DFT results

RPBE on r²SCAN+rVV10 geometries run on one Ta atom on free-standing monolayer 1H-MoS2 with O in place of one S of the upper face (remark: not checked against measurements; a trap on the path costs more to leave; from below, a trap on the path costs more to leave) finished: barrier to pass through the sheet from where it lands (from above) = 2.13 eV, barrier to pass through the sheet from where it lands (from below) = 1.25 eV
HSE06+rVV10 on r²SCAN+rVV10 geometries run on one Ti atom on suspended graphene with a C mono-vacancy under 2% tensile biaxial strain (remark: not checked against measurements; leaving the opening costs more) finished: barrier to pass through the sheet from where it lands = 3.49 eV
HSE06+rVV10 on r²SCAN+rVV10 geometries run on one Na atom on free-standing graphene with a single C vacancy (remark: not checked against measurements) finished: barrier to pass through the sheet from where it lands = 5.94 eV
r²SCAN+rVV10 run on one Fe atom on free-standing pristine hexagonal bilayer SiO2 (remark: not checked against measurements) finished: barrier to pass through the sheet from where it lands = 0.41 eV
HSE06+rVV10 on r²SCAN+rVV10 geometries run on single Cs adatom on suspended graphene containing a triple vacancy (remark: not checked against measurements) finished: barrier to pass through the sheet from where it lands = 6.08 eV
HSE06+rVV10 on r²SCAN+rVV10 geometries run on one Ni atom on a free-standing trigonal-prismatic (1H) MoTe₂ monolayer missing one Te atom from its upper face (remark: not checked against measurements) finished: barrier to pass through the sheet from where it lands (from above) = 0.87 eV, barrier to pass through the sheet from where it lands (from below) = 0.06 eV
RPBE on r²SCAN+rVV10 geometries run on one Cs atom on free-standing monolayer h-BN with a four-atom hole (one N and its three neighbours) whose 6 rim atoms are replaced by O (remark: not checked against measurements) finished: barrier to pass through the sheet from where it lands = 2.05 eV
RPBE on rev-vdW-DF2 geometries run on one hafnium atom on an unsupported, defect-free monolayer of 1H-NbS₂ (remark: not checked against measurements) finished: barrier to pass through the sheet from where it lands = 3.04 eV
rev-vdW-DF2 on r²SCAN+rVV10 geometries run on Pt on free-standing pristine 1L h-BN under +2% biaxial strain (tensile) (remark: not checked against measurements) finished: barrier to pass through the sheet from where it lands = 5.67 eV
RPBE on r²SCAN+rVV10 geometries run on one Ag atom on free-standing monolayer h-BN with a single B vacancy (remark: not checked against measurements; assumes that the spin changes freely; leaving the opening costs more) finished: barrier to pass through the sheet from where it lands = 1.29 eV
RPBE on r²SCAN+rVV10 geometries run on one Sn atom on free-standing monolayer 1H-MoS2 with Nb in place of one Mo (remark: not checked against measurements) finished: barrier to pass through the sheet from where it lands = 6.98 eV
r²SCAN+rVV10 run on one ruthenium atom on a free-standing graphene sheet with a 21.8° tilt boundary of 5- and 7-membered carbon rings (remark: not checked against measurements) finished: barrier to pass through the sheet from where it lands = 4.81 eV
HSE06+rVV10 on r²SCAN+rVV10 geometries run on one Cu atom on a free-standing trigonal-prismatic (1H) MoS₂ monolayer missing two adjacent S atoms from its upper face (remark: not checked against measurements) finished: barrier to pass through the sheet from where it lands (from above) = 3.95 eV, barrier to pass through the sheet from where it lands (from below) = 3.05 eV
rev-vdW-DF2 on r²SCAN+rVV10 geometries run on single Cu adatom on suspended graphene with a tetravacancy made by removing one C atom and its three neighbours, each of its 6 edge atoms terminated by one H (remark: not checked against measurements) finished: barrier to pass through the sheet from where it lands = 0.99 eV
HSE06+rVV10 on r²SCAN+rVV10 geometries run on one Au atom on a free-standing trigonal-prismatic (1H) MoSe₂ monolayer missing one Se atom from its upper face (remark: not checked against measurements) finished: barrier to pass through the sheet from where it lands (from above) = 5.32 eV, barrier to pass through the sheet from where it lands (from below) = 2.75 eV
RPBE on r²SCAN+rVV10 geometries run on one Au atom on free-standing pristine monolayer 1T-HfS2 (remark: not checked against measurements) finished: barrier to pass through the sheet from where it lands = 2.50 eV
r²SCAN+rVV10 run on Ag adatom on free-standing graphene with a divacancy (remark: not checked against measurements; a trap on the path costs more to leave; leaving the opening costs more) finished: barrier to pass through the sheet from where it lands = 0.10 eV
RPBE on r²SCAN+rVV10 geometries run on one Pt atom on free-standing monolayer 1H-MoS2 with two neighbouring empty S columns (remark: not checked against measurements; leaving the opening costs more) finished: barrier to pass through the sheet from where it lands = 1.87 eV
HSE06+rVV10 on r²SCAN+rVV10 geometries run on isolated Sn atom on a suspended pristine 1T-SnS₂ monolayer (remark: not checked against measurements; may not be converged; the highest hop lies on one face, not in the crossing) finished: barrier to pass through the sheet from where it lands = 1.81 eV
RPBE on r²SCAN+rVV10 geometries run on one In atom on free-standing nanoporous graphene with a H-terminated one-ring pore (6 C atoms removed, 6 rim atoms each bonded to one H) (remark: not checked against measurements) finished: barrier to pass through the sheet from where it lands = 2.33 eV
HSE06+rVV10 on r²SCAN+rVV10 geometries run on one Cr atom on free-standing monolayer 1H-WSe2 with two neighbouring Se vacancies in the upper face (remark: not checked against measurements; assumes that the spin changes freely) finished: barrier to pass through the sheet from where it lands (from above) = 3.53 eV, barrier to pass through the sheet from where it lands (from below) = 1.98 eV
rev-vdW-DF2 on r²SCAN+rVV10 geometries run on one Pd atom on free-standing monolayer h-BN with a single N vacancy (remark: not checked against measurements) finished: barrier to pass through the sheet from where it lands (from above) = 3.83 eV, barrier to pass through the sheet from where it lands (from below) = 3.83 eV
rev-vdW-DF2 on r²SCAN+rVV10 geometries run on one strontium atom on an unsupported, defect-free monolayer of 1H-MoTe₂ (remark: not checked against measurements; assumes that the spin changes freely) finished: barrier to pass through the sheet from where it lands = 2.98 eV
HSE06+rVV10 on r²SCAN+rVV10 geometries run on one V atom on unsupported monolayer h-BN with a hole formed by removing one N and its three neighbours, its 6 rim atoms replaced with O (remark: not checked against measurements; assumes that the spin changes freely) finished: barrier to pass through the sheet from where it lands = 0.04 eV
rev-vdW-DF2 on r²SCAN+rVV10 geometries run on one gold atom on an unsupported, defect-free monolayer of 1H-WSe₂ (remark: not checked against measurements) finished: barrier to pass through the sheet from where it lands = 4.55 eV
rev-vdW-DF2 on r²SCAN+rVV10 geometries run on one Au atom on suspended graphene with a H-saturated double vacancy, each of its 4 edge atoms bearing one H (remark: not checked against measurements) finished: barrier to pass through the sheet from where it lands = 2.13 eV
r²SCAN+rVV10 run on one Re atom on free-standing monolayer h-BN with a six-atom hole (one ring) (remark: not checked against measurements; the atom falls into the opening, which then holds it; leaving the opening costs more) finished: barrier to pass through the sheet from where it lands = 0.00 eV
RPBE on r²SCAN+rVV10 geometries run on single Cr atom on freestanding InSe monolayer with one Se vacancy in the top Se layer (remark: not checked against measurements; a trap on the path costs more to leave; from below, a trap on the path costs more to leave) finished: barrier to pass through the sheet from where it lands (from above) = 0.82 eV, barrier to pass through the sheet from where it lands (from below) = 0.53 eV
HSE06+rVV10 on r²SCAN+rVV10 geometries run on lone ruthenium adatom on suspended monolayer 1H-MoSe₂ with one Mo and three of its coordinating Se atoms missing, cut from the upper surface (remark: not checked against measurements; assumes that the spin changes freely; leaving the opening costs more) finished: barrier to pass through the sheet from where it lands (from above) = 0.65 eV, barrier to pass through the sheet from where it lands (from below) = 0.71 eV, barrier to pass through the sheet from its deepest site = 0.94 eV
rev-vdW-DF2 on r²SCAN+rVV10 geometries run on one molybdenum atom on an unsupported, defect-free monolayer of 1H-WS₂ (remark: not checked against measurements; assumes that the spin changes freely) finished: barrier to pass through the sheet from where it lands = 2.40 eV
rev-vdW-DF2 on r²SCAN+rVV10 geometries run on one Cr atom on a free-standing trigonal-prismatic (1H) WS₂ monolayer missing one S atom from its upper face (remark: not checked against measurements; assumes that the spin changes freely) finished: barrier to pass through the sheet from where it lands (from above) = 3.74 eV, barrier to pass through the sheet from where it lands (from below) = 2.41 eV
HSE06+rVV10 on r²SCAN+rVV10 geometries run on single K atom on freestanding GaS monolayer with one S vacancy in the top S layer (remark: not checked against measurements; may not be converged) finished: barrier to pass through the sheet from where it lands (from above) = 3.64 eV, barrier to pass through the sheet from where it lands (from below) = 3.71 eV